diamond cubic Si (Fd-3m), substitutional Se dopant adjacent to a vacancy, charge -1, spin 1/2, about Cs symmetry, nucleus: Si with 4 Si at 2.37 to 2.43 Å, 2.43 Å from the atom with the most spin, mean of 2 alike; PBEsol on HSE06 geometries (remark: not a gapped ground state in this method; sensitive to the k-mesh; rough, as it's sensitive to the k-mesh; the isotropic part lacks core polarization); Fermi-contact hyperfine coupling a for silicon-29 -23.3 MHz; A_dip(²⁹Si) (A∥ = A_iso + 2A_dip) -3.52 MHz